Calculated properties

Within harmonic transition-state theory on r2SCAN+rVV10//rev-vdW-DF2, the dissociation AlH* → Al* + H* on Al/Co-terminated CoAl(110) (remark: the same calculation in rev-vdW-DF2 missed its lab check on barriers; the slab's lower magnetic state isn't used) is found to have a 200 °C forward rate constant, log10(k/s⁻¹) of 11.8, a 300 °C forward rate constant, log10(k/s⁻¹) of 12.0, a 400 °C forward rate constant, log10(k/s⁻¹) of 12.2 and a 300 °C reverse rate constant per site at unit coverages, log10(k/s⁻¹) of 9.8.

Rh(acac)3(ad) + O(ad) → Rh(CH3C(O)CHC(CH2)O)(acac)2(ad) + OH(ad) at the rhodium (211) surface (acac: acetylacetonate) was studied in harmonic transition-state theory on r2SCAN+rVV10//rev-vdW-DF2 (remark: the same calculation in rev-vdW-DF2 missed its lab check on barriers; the slab's lower magnetic state isn't used), where its log10 of the forward rate constant in site⁻¹ s⁻¹ at 200 °C and unit coverages equals 4.4, its log10 of the forward rate constant in site⁻¹ s⁻¹ at 300 °C and unit coverages equals 5.6, its log10 of the forward rate constant in site⁻¹ s⁻¹ at 400 °C and unit coverages equals 6.5 and its 300 °C reverse rate constant per site at unit coverages, log10(k/s⁻¹) equals -14.2.

Within harmonic transition-state theory on optB88-vdW//rev-vdW-DF2, hydrogen transfer from cyclo[C(CH3)CH2CH2CH2CH]* to the Sc/Si-terminated ScSi(010) surface (forming cyclo[C(CH3)CH2CH2CHCH]* + H*, axes c < a < b) (remark: the same calculation in rev-vdW-DF2 missed its lab check on barriers; the program warned about an electronic state) is found to have a 200 °C forward rate constant, log10(k/s⁻¹) of 6.9, a 300 °C forward rate constant, log10(k/s⁻¹) of 7.8, a 400 °C forward rate constant, log10(k/s⁻¹) of 8.5, a 300 °C reverse rate constant per site at unit coverages, log10(k/s⁻¹) of 4.2 and a log10 of the reaction probability per gas-surface collision at 300 °C of -1.0.

surface-mediated loss of the CH3CH(CH3)NC(CH3)NC(CH3)CH3 ligand, Ni(CH3CH(CH3)NC(CH3)NC(CH3)CH3)* → Ni* + CH3CH(CH3)NC(CH3)NC(CH3)CH3*, on Al/Ni-terminated NiAl(110) was studied in harmonic transition-state theory on optB88-vdW//rev-vdW-DF2 (remark: the same calculation in rev-vdW-DF2 missed its lab check on barriers), where its 200 °C forward rate constant, log10(k/s⁻¹) equals 5.9, its 300 °C forward rate constant, log10(k/s⁻¹) equals 7.1, its 400 °C forward rate constant, log10(k/s⁻¹) equals 7.9 and its 300 °C reverse rate constant per site at unit coverages, log10(k/s⁻¹) equals 10.0.

hydrogen loss from adsorbed SiH2Cl2 (SiH2Cl2* → SiHCl2* + H*) on the Si-terminated C54-TiSi2(111) slab carrying 3.7 preadsorbed N(CH3)2/nm² (slab area 1.36 × 10⁻¹⁴ cm² per cell) was studied in harmonic transition-state theory on rev-vdW-DF2 (remark: this method missed its lab check on clean surfaces' barriers; an adsorbed state may be short-lived; it may split as it lands; the layer rearranges into a higher form than its reference, and a lower one may exist), where its 200 °C forward rate constant, log10(k/s⁻¹) equals 8.4, its 300 °C forward rate constant, log10(k/s⁻¹) equals 8.9 and its 400 °C forward rate constant, log10(k/s⁻¹) equals 9.3.

the reaction Ir(EtCp)(cod)* → Ir(EtCp)* + cod* on Ir(111) (cod: 1,5-cyclooctadiene) was studied in harmonic transition-state theory on r2SCAN+rVV10//rev-vdW-DF2 (remark: the same calculation in rev-vdW-DF2 missed its lab check on barriers; DFT didn't follow the whole path), where its 200 °C forward rate constant, log10(k/s⁻¹) equals -2.1, its 300 °C forward rate constant, log10(k/s⁻¹) equals 0.6, its 400 °C forward rate constant, log10(k/s⁻¹) equals 2.5, its 300 °C reverse rate constant per site at unit coverages, log10(k/s⁻¹) equals -22.2 and its log10 of the reaction probability per gas-surface collision at 300 °C equals -3.4.

Within harmonic transition-state theory on rev-vdW-DF2, scission of surface-bound CH2C(O)CC(C)O into surface-bound CH2C(C)O and CCO on Mo(110) (remark: this method missed its lab check on barriers) is found to have a 200 °C forward rate constant, log10(k/s⁻¹) of 7.0, a 300 °C forward rate constant, log10(k/s⁻¹) of 8.2, a 400 °C forward rate constant, log10(k/s⁻¹) of 9.1 and a 300 °C reverse rate constant per site at unit coverages, log10(k/s⁻¹) of 3.8.

Within harmonic transition-state theory on rev-vdW-DF2, SiH2OC(CH3)(CHC(CH3)(O))(a) fragmentation to acac(a) + SiH2(a) on (110)-oriented CsCl-type RuSi with Ru and Si in the terminating layer (acac: acetylacetonate) (remark: this method missed its lab check on barriers) is found to have a 200 °C forward rate constant, log10(k/s⁻¹) of 3.2, a 300 °C forward rate constant, log10(k/s⁻¹) of 5.1, a 400 °C forward rate constant, log10(k/s⁻¹) of 6.4 and a 300 °C reverse rate constant per site at unit coverages, log10(k/s⁻¹) of 9.5.

Within harmonic transition-state theory on r2SCAN+rVV10//rev-vdW-DF2, the reaction Ti(CH3CH(CH3)O)2* → Ti(CH3CH(CH3)O)(CH3C(CH3)O)* + H* on Al-terminated Al3Ti(110) (remark: the same calculation in rev-vdW-DF2 missed its lab check on barriers; may include the slab's own magnetism; the barrier may be too low, as DFT didn't follow the whole path) is found to have a 200 °C forward rate constant, log10(k/s⁻¹) of 2.5, a 300 °C forward rate constant, log10(k/s⁻¹) of 4.1 and a 400 °C forward rate constant, log10(k/s⁻¹) of 5.3.

the reaction C2H6* → C2H5* + H* on Co/Si-terminated CoSi(100) was studied in harmonic transition-state theory on RPBE//rev-vdW-DF2 (remark: the reactant is unbound in this method, so this means little), where its 200 °C forward rate constant, log10(k/s⁻¹) equals 4.0, its 300 °C forward rate constant, log10(k/s⁻¹) equals 5.4 and its 400 °C forward rate constant, log10(k/s⁻¹) equals 6.4.

(CH3)3CNH ligand loss from Mo((CH3)3CNH)(NH)* to give Mo(NH)* and (CH3)3CNH* on the Mo/N-terminated β-Mo2N(001) surface was studied in harmonic transition-state theory on RPBE//rev-vdW-DF2 (remark: no saddle was found on the path), where its 200 °C forward rate constant, log10(k/s⁻¹) equals 0.1, its 300 °C forward rate constant, log10(k/s⁻¹) equals 2.5 and its 400 °C forward rate constant, log10(k/s⁻¹) equals 4.2.

the reaction ScCp2Cl* + Al(N(CH3)2)2* → ScCp2* + Al(N(CH3)2)2Cl* on Al/Sc-terminated Al3Sc(111) was studied in harmonic transition-state theory on RPBE//rev-vdW-DF2, where its log10 of the forward rate constant in site⁻¹ s⁻¹ at 200 °C and unit coverages equals -0.5, its log10 of the forward rate constant in site⁻¹ s⁻¹ at 300 °C and unit coverages equals 1.6, its log10 of the forward rate constant in site⁻¹ s⁻¹ at 400 °C and unit coverages equals 3.1 and its 300 °C reverse rate constant per site at unit coverages, log10(k/s⁻¹) equals 9.0.

Within harmonic transition-state theory on r2SCAN+rVV10//rev-vdW-DF2, the MoSi2(10-11) surface reaction CNH2* → CNH* + H* (hexagonal crystal structure, Si-terminated slab) (remark: the same calculation in rev-vdW-DF2 missed its lab check on barriers; the barrier may be too low, as DFT didn't follow the whole path) is found to have a 200 °C forward rate constant, log10(k/s⁻¹) of 2.5, a 300 °C forward rate constant, log10(k/s⁻¹) of 4.3, a 400 °C forward rate constant, log10(k/s⁻¹) of 5.5 and a 300 °C reverse rate constant per site at unit coverages, log10(k/s⁻¹) of 0.2.

Within harmonic transition-state theory on RPBE//rev-vdW-DF2, the reaction cyclo[CH(SiCl2)CHCHCHCH]* → cyclo[CH(SiCl)CHCHCHCH]* + Cl* on Ni/Si-terminated NiSi(010) (axes b < a < c) (remark: the saddle has no imaginary mode on a rigid slab) is found to have a 200 °C forward rate constant, log10(k/s⁻¹) of 7.9, a 300 °C forward rate constant, log10(k/s⁻¹) of 8.7, a 400 °C forward rate constant, log10(k/s⁻¹) of 9.3 and a 300 °C reverse rate constant per site at unit coverages, log10(k/s⁻¹) of 5.7.

Ru(CH2CHCH2)* + O* -> Ru(CH2CHCH)* + OH* on Ru (0001) was studied in harmonic transition-state theory on r2SCAN+rVV10//rev-vdW-DF2 (remark: the same calculation in rev-vdW-DF2 missed its lab check on barriers), where its log10 of the forward rate constant in site⁻¹ s⁻¹ at 200 °C and unit coverages equals -4.1, its log10 of the forward rate constant in site⁻¹ s⁻¹ at 300 °C and unit coverages equals -1.2, its log10 of the forward rate constant in site⁻¹ s⁻¹ at 400 °C and unit coverages equals 0.8 and its 300 °C reverse rate constant per site at unit coverages, log10(k/s⁻¹) equals 2.6.

SiF2N(CH3)2* → N(CH3)2* + SiF2* on Si-terminated NbSi2(10-12) was studied in harmonic transition-state theory on optB88-vdW//rev-vdW-DF2 (remark: the same calculation in rev-vdW-DF2 missed its lab check on barriers), where its 200 °C forward rate constant, log10(k/s⁻¹) equals 3.4, its 300 °C forward rate constant, log10(k/s⁻¹) equals 5.2, its 400 °C forward rate constant, log10(k/s⁻¹) equals 6.5 and its 300 °C reverse rate constant per site at unit coverages, log10(k/s⁻¹) equals 7.7.